PBEsol on r2SCAN+rVV10 geometries predicts that an unsupported 5-cation-layer Hf₀.₅Zr₀.₅O₂ (111) slab cleaved from the monoclinic P21/c phase (interleaved Hf and Zr planes, top and bottom surfaces each with 1 NH₃ adsorbed per 49 Å² cell) (remark: not checked against measurements) has a specific surface energy (mean of both faces, relative to the crystal and free NH3 at 0 K) of 0.86 J/m^2, a ΔE vs. bulk m-phase (P21/c) and free NH₃ at 0 K of 263.1 meV per cation and a total-energy change on adsorption per NH₃ added to the pristine slab (negative if stabilizing) of -1.465 eV.
scalar-relativistic PBE0 gives an isolated neutral Br–Sb atom pair (lowest state found, referenced to the free atoms) (remark: not checked against measurements) an interaction energy at a separation of 1.3 Å of 61.94 eV, an interaction energy at a separation of 1.4 Å of 41.24 eV, an interaction energy at a separation of 1.5 Å of 26.90 eV, an interaction energy at a separation of 1.6 Å of 16.95 eV, an interaction energy at a separation of 1.8 Å of 5.374 eV and an interaction energy at a separation of 2 Å of 0.100 eV.
scalar-relativistic CCSD(T) predicts that an isolated pair of neutral S and W atoms (lowest electronic state found, relative to the separate atoms) (remark: not checked against measurements; lacks spin-orbit coupling, which matters here) has an interaction energy at a separation of 1.5 Å of 8.267 eV and an interaction energy at a separation of 1.6 Å of 2.604 eV.
DD-RSH-CAM predicts that Sn on As's site in zinc-blende AlAs [F-43m] has a closest tin–aluminum distance, charge state +2 of 2.62 Å, a tin displacement from the lattice site in the +2 charge state of 0.19 Å, a closest tin–aluminum distance, charge state +1 of 2.58 Å, a tin displacement from the lattice site in the +1 charge state of 0.18 Å, a closest tin–aluminum distance, charge state 0 of 2.57 Å and a tin displacement from the lattice site in the 0 charge state of 0.08 Å.
r2SCAN on HSE06 geometries predicts that a zinc substitutional in diamond cubic Si [Fd3̄m, no. 227] (charge -1, spin 1/2, about Cs symmetry, nucleus: Si with 4 Si at 2.35 to 2.36 Å, 3.8 Å from the atom with the most spin) has a Voronoi spin population of the atom of 0.029 electrons.
scalar-relativistic LDA gives an isolated neutral Br–Au atom pair (lowest state found, referenced to the free atoms) (remark: not checked against measurements) an interaction energy at a separation of 1.4 Å of 31.90 eV, an interaction energy at a separation of 1.5 Å of 18.61 eV, an interaction energy at a separation of 1.6 Å of 10.01 eV, an interaction energy at a separation of 1.8 Å of 0.984 eV, an interaction energy at a separation of 2 Å of -2.461 eV and an interaction energy at a separation of 2.2 Å of -3.475 eV.
r2SCAN+rVV10//rev-vdW-DF2 gives the reaction Mo((CH3)3CN)2(N(CH3)2)2(g) + 4 Si2Cl6(g) → MoSi2(s) + 6 SiCl4(g) + 2 CH3C(CH2)CH3(g) + 4 HCN(g) + 5 H2(g) (remark: this method missed its lab check, putting depositions too far uphill) a reaction energy from total electronic energies of 7.64 eV, a ΔrG at 200 °C, pi = 1 bar for every gas of -1.70 eV, a ΔrG at 300 °C, pi = 1 bar for every gas of -3.31 eV and a ΔrG at 400 °C, pi = 1 bar for every gas of -4.92 eV.
DD-r2SCAN gives an aluminum dopant on a zinc site in zinc-blende ZnS (lowest-energy structure taken separately for each charge) (remark: not checked against measurements) a relaxation volume at charge +1, Fermi level at the top of the valence band of 2.5 Å3, a ΔV_rel (q = +1, EF = EC) of 12.4 Å3, a ∂E^f/∂ε_biax, (001) plane, tensile ε > 0, q = +1, EF = VBM of -10 meV/% and a strain derivative of the defect formation energy under uniaxial tension along [110], charge state +1, Fermi level at the VBM of -5 meV/%.